## α-cristobalite SiO₂(101) with 2.4 -OSi(CH3)3 nm⁻² and 2.4 OH nm⁻², etch step (*O)Si(CH3)3 + H2O(g) → (*O)Si(CH3)2(OH) + CH4(g) (H2O replacing CH3), 1.63 nm² cell
RPBE//r2SCAN+rVV10 results
remark: r2SCAN+rVV10 missed its lab check on barriers
activation barrier (from the adsorbed state): 2.32 eV
transition-state energy (relative to the separated reactants): 2.15 eV
reverse barrier (from the adsorbed products): 3.18 eV

## otherwise clean GaN(101̄0) surface, reaction CH3* + H* → CH4(g) (recombinative desorption) at two top atoms that surface each other across a trough (Ga-CH3 and N-H), 1.32 nm² cell
HSE06-D3(BJ)//r2SCAN+rVV10 results
remark: r2SCAN+rVV10 missed its lab check on barriers
activation barrier: 1.58 eV
reverse barrier (from the adsorbed products): 0.70 eV

## bare W(110), reaction BuNH2 → C4H10N* + H* (by N-H scission; BuNH2 = butylamine), 1.13 nm² cell
rev-vdW-DF2//r2SCAN+rVV10 results
remark: r2SCAN+rVV10 missed its lab check on barriers
activation barrier (from the adsorbed state): 0.90 eV
transition-state energy (relative to the separated reactants): -0.70 eV

## otherwise clean pseudomorphic Si₀.₅Ge₀.₅(001)-2×1 on Si (−2.0% in-plane strain), reaction SiH2CH3* → SiH2* + CH3* (decomposition of an adsorbed fragment; the group's CH3 moves to a surface Si atom that is three or more bonds from its site, and its Si atom bonds to a surface Ge atom that is two bonds from its site) at the two atoms of one dimer (Si-SiH2CH3 and Si-H), 2.36 nm² cell
HSE06-D3(BJ)//r2SCAN+rVV10 results
remark: r2SCAN+rVV10 missed its lab check on barriers; a state with two lone dangling bonds may have a lower, spin-polarized form; one random arrangement of the alloy
activation barrier (from the start of the path): 1.31 eV
reverse barrier: 1.39 eV

## MgO(100) (clean surface), etch step CH2F2(g) → CH2F (on 1 Mg and 1 O) + F (on 1 Mg) (CH2F2 breaking its C-F bond), 1.41 nm² cell
HSE06-D3(BJ)//r2SCAN+rVV10 results
remark: not checked against measurements
activation barrier (from the adsorbed state): 2.57 eV
transition-state energy (relative to the separated reactants): 2.20 eV
reverse barrier: 2.79 eV
overall barrier (largest rise from any state to a later one): 2.57 eV

## Si(111), with one H on each top Si atom, etch step (*Si)3SiF + HF(g) + HF(g) → (*Si)2SiF2 + *SiH + HF(g) (HF breaking the Si-Si back bond, with a second HF as the proton's relay), 1.15 nm² cell
HSE06-D3(BJ)//r2SCAN+rVV10 results
remark: r2SCAN+rVV10 missed its lab check on barriers
activation barrier (from the adsorbed state): 2.14 eV
transition-state energy (relative to the separated reactants): 1.49 eV
reverse barrier (from the adsorbed products): 2.14 eV

## otherwise clean Ge(001) surface in its 2×1 reconstruction under +1.5% in-plane strain, reaction Cl* + H* → HCl(g) (recombinative desorption) at the two atoms of one dimer (Ge-Cl and Ge-H), 2.64 nm² cell
rev-vdW-DF2//r2SCAN+rVV10 results
remark: r2SCAN+rVV10 missed its lab check on barriers
activation barrier: 1.37 eV
reverse barrier (from the adsorbed products): 0.02 eV
overall barrier (largest rise from any state to a later one, desorption included): 1.60 eV

## clean β-Si₃N₄(0001), etch step *NH2 + *NH → *N + NH3(g) (NH3 forming from NH2 and a neighbouring NH; once the site has reacted with 3 HF), 1.50 nm² cell
HSE06-D3(BJ)//r2SCAN+rVV10 results
remark: not checked against measurements; the initial surface may have a lower form; the surface is metastable, as it has a lower form
activation barrier: 0.98 eV
reverse barrier (from the adsorbed products): 1.29 eV
overall barrier (largest rise from any state to a later one, desorption included): 2.54 eV

## amorphous HfO2 with 6.7 OH per nm², carrying the product of O-H* + MoO2Cl2 → O-MoO2Cl* + HCl, reaction MoO2Cl* + H2 → MoHOCl(OH)*, 1.19 nm² cell
rev-vdW-DF2//r2SCAN+rVV10 results
remark: not checked against measurements; a lower path may exist; one patch of a glass that a learned potential made
activation barrier (from the adsorbed state): 1.42 eV
transition-state energy (relative to the separated reactants): 1.32 eV

## a-Si₂N₂O with mixed termination (1.7 NH₂ + 3.4 OH + 3.4 NH per nm²), reaction N-H* + SnCl4 → N-SnCl3* + HCl, 1.18 nm² cell
r2SCAN+rVV10 results
remark: this method missed its lab check on barriers; a higher saddle may lie on the way; its edge-sharing tetrahedra may be unusually reactive; one patch of a glass that a learned potential made; the slab has a lower form
activation barrier (from the adsorbed state): 0.88 eV
transition-state energy (relative to the separated reactants): -0.51 eV

## Mo(110) with its terrace covered by 0.9 F per nm², etch step *MoO + *F → MoOF(g) (the Mo is an adatom, and takes F from the terrace), 1.12 nm² cell
RPBE//r2SCAN+rVV10 results
remark: not checked against measurements; a higher saddle may lie on the way
activation barrier: 0.18 eV
reverse barrier (from the adsorbed products): 0.61 eV

## clean Si(001)-2×1, strained by −3.0% in its plane, reaction Sn (adatom) + Si (top layer) → Sn (top layer) + Si (adatom) (an adatom's exchange into the top layer), 2.22 nm² cell
RPBE//r2SCAN+rVV10 results
remark: not checked against measurements
activation barrier: 1.51 eV
reverse barrier: 0.85 eV

## fluorinated α-Al2O3(0001), with 15.3 F per nm², ligand transfer F* + TiCl4 → Cl* + TiFCl3, which hands Cl to a top Al atom (originally bonded to 3 O and 3 F), 1.37 nm² cell
ωB97M-V//r2SCAN+rVV10 results
remark: r2SCAN+rVV10 missed its lab check on barriers; a surface atom is also pulled from its site
activation barrier (from the adsorbed state): 2.43 eV
transition-state energy (relative to the separated reactants): 2.06 eV
reverse barrier (from the adsorbed products): 0.74 eV

## otherwise H-covered Ge(001)-2×1, reaction H* + Cl* → HCl(g) (recombinative desorption) at the two atoms of one dimer (Ge-H and Sn-Cl), 2.56 nm² cell
r2SCAN+rVV10 results
remark: this method missed its lab check on barriers
activation barrier: 1.70 eV
reverse barrier (from the adsorbed products): 0.02 eV
overall barrier (largest rise from any state to a later one, desorption included): 1.96 eV

## AlN(101̄0) with NH₂ on every surface Al and H on every surface N, one per atom, reaction N-AlMeCl* + NH3 → N-AlCl(NH2)* + CH4 (co-reactant's ligand exchange; following N-H* + AlMe2Cl → N-AlMeCl* + CH4; the grafted Al is bonded to one N and one NH2 of the surface), 0.93 nm² cell
HSE06-D3(BJ)//r2SCAN+rVV10 results
remark: r2SCAN+rVV10 missed its lab check on barriers
activation barrier (from the adsorbed state): 1.66 eV
transition-state energy (relative to the separated reactants): 1.21 eV
reverse barrier (from the adsorbed products): 2.46 eV
overall barrier (largest rise from any state to a later one, desorption included): 1.66 eV

## bare Ru(0001), reaction Mo(cht)(CO)3 → Mo(cht)(CO)2* + CO* (Mo(cht)(CO)3 = tricarbonyl(cycloheptatriene)molybdenum), 1.01 nm² cell
r2SCAN+rVV10 results
remark: this method missed its lab check on barriers; a higher saddle may lie on the way; a lower path may exist; the adsorbed molecule has a nearly broken bond
activation barrier (from the adsorbed state): 0.63 eV